Computed values

Fr8Pd4Sb3As [Imm2, #44]
functional: r2SCAN meta-GGA
calculated bandgap energy: 0.0 eV

LuYO4 [Cm, #8], (010) slab, 5.4 Å thin film
functional: HSE06 hybrid DFT
calculated bandgap energy: 3.4 eV

MgHg4SSe4 [Cm, #8]
functional: B3LYP
calculated bandgap energy: 0.2 eV

HfTa4Ti3Si4 [Amm2, #38]
functional: DFT (PBEsol)
calculated bandgap energy: 0.0 eV